Computed values

Crystal, Symmetry, Case, Functional, Remark, Result
P at a Si site of the [001] Σ5 (310) symmetric tilt grain boundary in C1 (CaF2-type) NiSi2, -, "Si substitutional site, 0.2 Å off the boundary plane, 1 solute/0.92 nm²", DFT-r2SCAN, not checked against measurements, ΔE_seg from a substitutional site in bulk NiSi2 (negative = attractive) -0.37 eV
SiHOC(CH3)(CHC(CH3)(O))* → SiH* + acac* on Rh(211), -, acac: acetylacetonate, harmonic transition-state theory on r2SCAN+rVV10//rev-vdW-DF2, the same calculation in rev-vdW-DF2 missed its lab check on barriers; the slab's lower magnetic state isn't used, "log₁₀(k_−1/s⁻¹), reverse step, per site with θ = 1 for each reacting adsorbate, T = 300 °C 5.2"
bare Mo(110), -, "surface Mo atom (bonded to H and 10 Mo; level with the adsorbate-free surface's top heavy atom; one of 2 alike) beside the adsorbed product of the step N2H4 → NHNH2* + H* (N2H4 dissociates at a bond to H), coverage 0.89 per nm²", PBEsol ΔSCF on r2SCAN+rVV10 geometries, the product may have lower forms, Fermi-referenced Mo 3d5/2 XPS binding energy calibrated to a single measured peak 227.66 eV; Mo 3d5/2 core-level shift with respect to the substrate line -0.23 eV
c-silicon, -, "C interstitial defect, electrically neutral", PBEsol (partly with r2SCAN force constants) + T-matrix and Boltzmann transport, "the same calculation in r2SCAN missed its lab check; rough, as its electronic state depends on the k-points; rough, as it relaxed to another structure than r2SCAN's; that move may be an artifact of one k-point; rough, as its distortion may be an artifact of one k-point", "κph (T = 300 K, n_def = 1 × 10¹⁷ cm⁻³) 130 W m-1 K-1; phonon thermal conductivity at room temperature and a defect density of 1 × 10¹⁸ cm⁻³ 124 W m-1 K-1; 300 K lattice thermal conductivity at a defect density of 1E19 cm-3 96.0 W m-1 K-1; lattice thermal conductivity at room temperature for a defect concentration of 1 × 10²⁰ cm⁻³ 48.2 W m-1 K-1"
amorphous InGaZnO4 (a-InGaZnO4), -, "O atom (neighbours In at 2.10 Å (which has 5 O), In at 2.22 Å (6 O), In at 2.24 Å (5 O), In at 2.39 Å (6 O)), pristine structure from quench run 2, 1 eV line broadening, absolute energy scale set by the measured peak of ZnO", r2SCAN with a full core hole, not checked against measurements; a learned potential made the glass, cross section at the 1st of 4 maxima in the O K-edge NEXAFS spectrum 1.39 Mb; oxygen K-edge photoabsorption cross section at peak 2 of 4 0.66 Mb; oxygen K-edge X-ray absorption cross section at peak 3 of 4 0.72 Mb; maximum cross-section of the 4th of 4 peaks in the O K-edge absorption spectrum 0.33 Mb
dissociative electron capture by gaseous NbO2F to give NbOF + O⁻, -, -, PBE0-D3(BJ)//ωB97X-D3(BJ), not checked against measurements, thermodynamic threshold energy at 0 K 5.22 eV
gas-phase dissociation Ga(hfac) → Ga + hfac, -, hfac: hexafluoroacetylacetonato, PBE0-D3(BJ)//ωB97X-D3(BJ), not checked against measurements, bond dissociation energy D_0 4.56 eV
beta-silicon carbide, -, -, DFT-HSE06, -, nearest-neighbor C–Si distance (4 Si atoms) 1.88 Å; harmonic carbon–silicon stretch constant for the 4 closest silicon atoms 10.5 eV/Å²
an isolated pair of neutral In and I atoms, -, "lowest electronic state found, the interaction energy over the bare nuclei's repulsion", scalar-relativistic r2SCAN, not checked against measurements, V(r)/[Z₁Z₂e²/(4πε₀r)] at a separation of 0.35 Å 0.0888; V(r)/[Z₁Z₂e²/(4πε₀r)] at a separation of 0.4 Å 0.0709; V(r)/[Z₁Z₂e²/(4πε₀r)] at a separation of 0.45 Å 0.0579; V(r)/[Z₁Z₂e²/(4πε₀r)] at a separation of 0.5 Å 0.0477; V(r)/[Z₁Z₂e²/(4πε₀r)] at a separation of 0.6 Å 0.0324; V(r)/[Z₁Z₂e²/(4πε₀r)] at a separation of 0.7 Å 0.0222
β-Si3N4(0001) terminated with 6.0 NH2 and 6.0 NH groups per nm², -, "reaction N-H* + ZrCl4 → N-ZrCl3* + HCl (first ligand exchange), A = 1.50 nm² per surface cell", ωB97M-V//r2SCAN+rVV10 with a CCSD(T) cluster correction, not checked against measurements; other bonds change too, E_ads before reaction (negative = bound) -1.54 eV
amorphous SiO2 terminated with free OH groups at 1.4 per nm², -, "etch step (*O)3Si(OH) + HF(g) + HF(g) → (*O)3SiF + HF(g) + H2O(g) (HF replacing OH, with a second HF as the proton's relay), reacting Si initially has O nearest neighbors at 1.62, 1.64, 1.64 and 1.66 Å and loses its bond to the one at 1.62 Å, 1.45 nm² cell", transition-state theory on r2SCAN+rVV10, "this method missed its lab check on barriers; one patch of a glass that a learned potential made; one site of one small amorphous model; other bonds change too; the surface is metastable, as it has a lower form", log10(k/s⁻¹) for barrier crossing from the adsorbed state at 25 °C 2.2; log10(k/s⁻¹) for barrier crossing from the adsorbed state at 250 °C 6.1; log10(k/s⁻¹) for barrier crossing from the adsorbed state at 600 °C 8.0
gas-phase reaction W(CO)5(PF3) → W(CO)5 + PF3, -, -, PBE0-D3(BJ), this method missed its lab check, BDE_298 185.0 kJ/mol; ΔS of reaction at T = 298 K and p = 1 bar 153 J/(mol K)
Mn at the coincidence-site interface formed by Cu(111) and wurtzite-type AlN(000-1) with N termination, -, "areal solute density 1/0.72 nm⁻², commensurate 13:9 surface cells, θ = 13.9°, ε(AlN) = -2.2%, -2.2%", DFT-r2SCAN, "this method missed its lab check; an idealized interface, with no sites tried inside the AlN; the fracture surfaces are metastable; the conductor would break within itself first", "change in Griffith work of interfacial separation per solute atom (Rice-Wang, negative if embrittling), solute on the copper fracture surface 0.60 eV; work of separation with solute minus that without, per area (solute on the Cu side of the fracture) 0.13 J/m^2"
Sn atom at the [1-210]-axis symmetric tilt grain boundary on the (10-11) plane of hcp Ru, -, area per solute atom of 0.66 nm², DFT-r2SCAN, only its sign was checked against measurements, "Rice-Wang embrittlement energy per solute atom, signed negative for embrittlers and positive for cohesion enhancers, solute at its lowest-energy site on either fracture surface -2.46 eV; W_sep(segregated) − W_sep(clean), solute at the lowest-energy site on either fracture surface -0.60 J/m^2"
non-crystalline Hf2Si2O5N2, -, "reaction Hf-O + HF → Hf-F + H-O of one molecule with one Hf-O bond, at one 1.89 Å bond picked as typical, with the attacked Hf bonded to 3 O and 2 N, and the leaving O to 1 Si and 1 Hf at an angle of 157° to the bond", transition-state theory on r2SCAN+rVV10, not checked against measurements; a learned potential made the glass; the attacked bond doesn't fully break; no tunnelling or back reaction, "common logarithm of the preexponential factor A in s⁻¹ (T = 25 °C, zero-point contribution included) 12.2; common logarithm of the preexponential factor A in s⁻¹ (T = 400 °C, zero-point contribution included) 12.4; common logarithm of the preexponential factor A in s⁻¹ (T = 900 °C, zero-point contribution included) 12.4"
HF-mediated Ge–Si bond scission in the SiGe model cluster Ge(SiH3)(OH)2-SiH3 in water, -, "associative pathway, 3 additional explicit waters, etchant concentration 1 mol/L", r2SCAN-D4/SMD//B3LYP-D4, "this method missed its lab check; in ωB97M-V/SMD it lies below a neighboring minimum, so is no barrier from that side", "Gibbs free energy of the first transition state (Ge-F bond formation and 2 H transfers) relative to the separated reactants at 25 °C 34.7 kJ/mol; ΔG(TS3, 2 H transfers) vs. separated reactants at 25 °C 122.3 kJ/mol"
La2C3, I-43d, r2SCAN structure, LAK + Boltzmann transport with a constant relaxation time, the same calculation in r2SCAN missed its lab check on Hall coefficients for a constant mean free path, "ordinary Hall effect (OHE) coefficient at 295 K (weak field, negative for electrons) -3.52 ×10⁻¹⁰ m³/C"
titanium nitride, Fm-3m, "isolated 1.1 nm thick (111) slab, 9-layer slab, Ti-terminated on both sides", PBEsol on rescaled r2SCAN geometries, not checked against measurements, "energy per atom relative to the bulk crystal at 0 K (excess atoms referenced to Ti metal) 0.201 eV per atom; nominal-area surface energy γ (0 K, excess atoms at the chemical potential of bulk Ti metal) 1.89 J/m^2"
tungsten, Im-3m, "vacancy-mediated migration of Na, substitutional on the W site, paired with V_W", DFT-r2SCAN, not checked against measurements, "migration barrier in all three dimensions 1.85 eV; maximum saddle-point energy of the dopant-moving jumps, with the lowest dopant–vacancy pair as zero 0.43 eV; solute–vacancy binding energy (positive = attractive) 0.31 eV"
amorphous InGaZnO_x (In/Ga/Zn molar ratio 2/1/2), -, "O atom (bonded to 3 In and 1 Zn; 3.47 Å from the defect) at an O vacancy holding one H (charge -1; as H on metal; the missing O was bonded to 1 In, 1 Ga and 2 Zn; nearest metals Ga at 1.5 Å, In at 1.9 Å, Zn at 2.2 Å, In at 3.0 Å and In at 3.6 Å)", HSE06 on r2SCAN geometries, "such values missed their lab check; a learned potential made the glass; metals trap two of the electrons, and in HSE06 such forms are almost never as stable as charge +1", ¹⁷O C_Q -2.19 MHz
SiH4 adsorption on AlN(0001) covered by NH2 on 0.75 and NH3 on 0.25 of the top Al atoms, -, "adsorbed as the whole molecule, 1.00 per square nanometre", RPA+rSE@PBEsol//r2SCAN+rVV10, not checked against measurements; the slab has an unscreened polarization field, "electronic adsorption energy ΔE_ads, exothermic negative -0.20 eV"
"hydrogenated amorphous silicon carbide (a-SiC:H, 42 at.% H, Si40C44H60 cell)", -, "one HCl molecule, bottleneck of the migration path in one cell (ring of 10 Si, 10 C), centred 1.63 Å from the nearest unperturbed host atom, with a shortest contact of 1.46 Å between H and H", transition-state theory on r2SCAN+rVV10, "not checked against measurements; the glass is a bond-switching model; for the intact gas, which may also react with the glass; uncertain by an order of magnitude or more; a real film may be far more permeable", "log₁₀[P/(mol m⁻¹ s⁻¹ Pa⁻¹)] (that cell, dilute gas, 25 °C) -52.9; log₁₀[P/(mol m⁻¹ s⁻¹ Pa⁻¹)] (that cell, dilute gas, 200 °C) -39.2; log₁₀[P/(mol m⁻¹ s⁻¹ Pa⁻¹)] (that cell, dilute gas, 400 °C) -32.2"
H2(ads) + Cl(ads) → HCl(ads) + H(ads) on Al/Sc-terminated Al3Sc(111), -, -, optB88-vdW//rev-vdW-DF2, the same calculation in rev-vdW-DF2 missed its lab check, transition-state energy relative to the separately adsorbed reactants 1.40 eV
HCOOH* dissociation to HCOO* + H* at the (111) surface of nickel, -, -, r2SCAN+rVV10//rev-vdW-DF2, not checked against measurements, ΔEr (each adsorbed species calculated separately) -1.00 eV